SiF(NH2) + F channel of gas-phase SiF2(NH2) dissociation | r2SCAN-D4//ωB97X-D3(BJ) (remark: not checked against measurements) | bond dissociation energy at 0 K: 4.79 eV
the gas-phase dissociation MoCpMe(CO)3 → MoCpMe(CO)2 + CO | PBE0-D3(BJ)//ωB97X-D3(BJ) (remark: not checked against measurements) | bond dissociation energy at 0 K: 1.76 eV
the gas-phase dissociation WF → W + F | r2SCAN-D4//ωB97X-D3(BJ) (remark: not checked against measurements; a ground state's spin is unsure) | bond dissociation energy at 0 K: 5.42 eV
TaF + F channel of gas-phase TaF2 dissociation | ωB97M-V//ωB97X-D3(BJ) (remark: not checked against measurements; a ground state's spin is unsure) | bond dissociation energy at 0 K: 6.38 eV
gas-phase dissociation Si(allyl)H3 → SiH3 + allyl | PBE0-D3(BJ)//ωB97X-D3(BJ) (remark: not checked against measurements) | bond dissociation energy at 0 K: 2.88 eV
the gas-phase dissociation Ag(PH3) → Ag + PH3 | r2SCAN-D4//ωB97X-D3(BJ) (remark: not checked against measurements) | bond dissociation energy at 0 K: 0.32 eV
gas-phase dissociation RhMe(CO)2 → RhMe(CO) + CO | PBE0-D3(BJ)//ωB97X-D3(BJ) (remark: not checked against measurements) | bond dissociation energy at 0 K: 1.60 eV
gas-phase dissociation MoCl2(OMe) → MoCl(OMe) + Cl | PBE0-D3(BJ)//ωB97X-D3(BJ) (remark: not checked against measurements) | bond dissociation energy at 0 K: 4.21 eV
the gas-phase dissociation Te(iPr)Cl → Te(iPr) + Cl | PBE0-D3(BJ)//ωB97X-D3(BJ) (remark: not checked against measurements; a structure keeps a stray imaginary mode) | bond dissociation energy at 0 K: 2.71 eV
gas-phase dissociation TiCl4(OMe2) → TiCl4 + Me2O | B2GP-PLYP-D3(BJ)//ωB97X-D3(BJ) (remark: not checked against measurements) | bond dissociation energy at 0 K: 0.44 eV
the gas-phase dissociation GeMe(NH2)2 → Ge(NH2)2 + CH3 | CCSD(T)//ωB97X-D3(BJ) (remark: not checked against measurements) | bond dissociation energy at 0 K: 1.01 eV
vapor-phase Ni(CO)3(PF3) splitting into neutral Ni(CO)3 and PF3 fragments | B2GP-PLYP-D3(BJ)//ωB97X-D3(BJ) (remark: not checked against measurements) | bond dissociation energy at 0 K: 1.60 eV